{"formula": "Al2O3 (amorphous, 7.2 surface F per nm²)", "case": "surface Al atom (bonded to 4 O and F, and to F of the adsorbate; 1.7 Å below the adsorbate-free surface's top heavy atom) beside intact adsorbed XeF2, surface coverage 0.90 nm⁻²", "xc": "r2SCAN ΔSCF on r2SCAN+rVV10 geometries", "remark": "its lab check passed, but had no case like this; one small patch, and a learned potential made the glass; the surface is metastable, as it has a lower form; its calibration, in a metal, may not carry over; at best metastable, as a reacted form is lower", "core-level Al 2p3/2 binding energy (from the vacuum level of the adsorbate-free surface, calibrated to one measured line) [eV]": 81.93}
{"formula": "α-cristobalite SiO2(101) with 4.9 Q³ silanols/nm²", "case": "Al atom (in CH4AlO; bonded to O and C, and to 2 O of the surface) of the adsorbed product of the step O-AlMe2* + H2O → O-AlMe(OH)* + CH4 (earlier: AlMe3 monomer binds at O-H and loses Me as CH4), surface coverage 0.61 nm⁻²", "xc": "r2SCAN ΔSCF on r2SCAN+rVV10 geometries", "remark": "its lab check passed, but had no case like this; its calibration, in a metal, may not carry over; the product may have lower forms", "core-level Al 2p3/2 binding energy (from the vacuum level of the adsorbate-free surface, calibrated to one measured line) [eV]": 79.66}
{"formula": "Al(111) (clean surface)", "case": "surface Al atom (bonded to 9 Al, and to C of the adsorbate; level with the adsorbate-free surface's top heavy atom) beside the adsorbed product of the step Ru(dmbd)(CO)3 → Ru(dmbd)(CO)2* + CO* (dmbd = 2,3-dimethylbutadiene), surface coverage 0.91 nm⁻²", "xc": "RPBE ΔSCF on r2SCAN+rVV10 geometries", "remark": "its lab check passed, but had no case like this; the product may have lower forms", "core-level Al 2p3/2 binding energy (from the Fermi level, calibrated to one measured line) [eV]": 72.92, "core-level Al 2p3/2 binding-energy shift (relative to the substrate's own line) [eV]": 0.27}
{"formula": "AlN(0001) slab with three F adatoms per four first-layer Al atoms", "case": "surface Al atom (bonded to 3 N, and to Cl of the adsorbate; 1.8 Å below the adsorbate-free surface's top heavy atom) beside reacted AlCl3 (split into AlCl2 (on Al and F) and Cl (on Al)), surface coverage 1.00 nm⁻²", "xc": "HSE06 ΔSCF on r2SCAN+rVV10 geometries", "remark": "its lab check passed, but had no case like this; the slab has an unscreened polarization field; the slab's own field lowers the top's lines by roughly 0.55 eV against the substrate's; its calibration, in a metal, may not carry over; other products may be lower", "core-level Al 2p3/2 binding energy (from the vacuum level of the adsorbate-free surface, calibrated to one measured line) [eV]": 80.40}
{"formula": "pristine RuAl(110)", "case": "surface Al atom (bonded to 6 Ru and 2 Al, and to O of the adsorbate; 0.1 Å above the adsorbate-free surface's top heavy atom) beside intact adsorbed HCOOH, surface coverage 1.00 nm⁻²", "xc": "r2SCAN ΔSCF on r2SCAN+rVV10 geometries", "remark": "its lab check passed, but had no case like this; its calibration, in a metal, may not carry over; at best metastable, as a reacted form is lower", "core-level Al 2p3/2 binding energy (from the Fermi level, calibrated to one measured line) [eV]": 72.29}
{"formula": "pristine NiAl(110)", "case": "surface Al atom (bonded to 6 Ni and 4 Al, and to Co of the adsorbate; level with the adsorbate-free surface's top heavy atom) beside intact adsorbed CoCp(CO)2, surface coverage 1.08 nm⁻²", "xc": "r2SCAN ΔSCF on r2SCAN+rVV10 geometries", "remark": "its lab check passed, but had no case like this; its calibration, in a metal, may not carry over", "core-level Al 2p3/2 binding energy (from the Fermi level, calibrated to one measured line) [eV]": 72.35}
{"formula": "bare Si(100), with buckled dimers (p(2×2))", "case": "Al atom (bonded to O and 2 C, and to Si of the surface) of intact adsorbed AlMe2(OiPr), coverage 0.85 per nm²", "xc": "r2SCAN ΔSCF on r2SCAN+rVV10 geometries", "remark": "its lab check passed, but had no case like this; its calibration, in a metal, may not carry over; at best metastable, as a reacted form is lower", "core-level Al 2p3/2 binding energy (from the vacuum level of the adsorbate-free surface, calibrated to one measured line) [eV]": 77.82}